Calculated properties

DD-PBE0 gives F occupying the oxygen site in underdense a-InGaZnO₄ (ρ = 5.24 g cm⁻³) (in place of an O atom that had two Ga neighbors at 1.82 and 1.89 Å and one Zn neighbor at 2.03 Å) (remark: a learned potential made the glass; not checked against measurements; one site in one model) a reaction energy of filling the O vacancy (negative if favourable) (from ½F2, charge 0 when empty and +1 when filled, Fermi level at the conduction band minimum) of -4.53 eV and a reaction energy of filling the O vacancy (negative if favourable) (from ½F2, charge +2 when empty and +1 when filled, Fermi level at the conduction band minimum) of -4.96 eV.